C9H14BrN (P21, no. 4) by r²SCAN+rVV10 => volume 10 Å³/atom
Ag3RuCl7 (Cm) by r²SCAN+rVV10 => volume 22 Å³/atom
Mg2ZrPt (Cmcm, no. 63) by DFT (r2SCAN) => volume 20 Å³/atom
Ba2Mn2S5 (P4/mmm) by DFT (r2SCAN) => volume 24 Å³/atom
VOF2 (P1, no. 1) by r²SCAN+U => volume 12 Å³/atom
Bi6MgO7(PO4)2 (C2, no. 5) by DFT (r2SCAN) => volume 14 Å³/atom
HfZrCSb (P-6m2) by DFT (r2SCAN) => volume 18 Å³/atom
Sr3CaZn2 (P4/mmm) by DFT (r2SCAN) => volume 36 Å³/atom